Calculated properties

Q: What does DFT-r2SCAN give for Mg3WP3 (Cmcm, No. 63)?
A: The electronic density of states near the Fermi level (within about 0.4 eV) is 0.281 states/eV per atom.

Task: estimate the DFT-r2SCAN result for AgZn2AlS3O (Cm, No. 8) (remark: doubtful).
Answer: hole effective mass (harmonic mean over directions) 0.990 mₑ

Task: estimate the DFT-PBEsol result for La4Fe2Zn2BC (I4/mmm, No. 139).
Answer: V/N 20.8 Å³/atom

Task: estimate the DFT-r2SCAN result for ordered Hf0.5Ti0.5GeO4 (I-4, No. 82).
Answer: volumetric mass density 6.987 g/cm3, average nearest-neighbor distance 1.820 Å, unit cell dimension a 4.776 Å, unit cell dimension c 10.41 Å and mean Ti-site bond distance (CN = 8) 2.120 Å

Q: What does DFT-PBEsol give for ordered AlAs0.8Sb0.2 (I-4m2, No. 119)?
A: The incompressibility is 68 GPa.

Q: What does PBEsol+D3(BJ) give for Sr3SSe2 (P-3m1, No. 164) (at 2 GPa)?
A: The V/N is 26.7 Å³/atom.

Q: What does DFT-r2SCAN give for CsAuO2 (C2/m) (remark: doubtful: two programs disagree under PBEsol)?
A: The electron effective mass is 1.55 mₑ.

Q: What does mBEEF give for YScInN3 (Imm2, No. 44) (remark: doubtful)?
A: The hole effective mass (harmonic mean over directions) is 0.638 mₑ.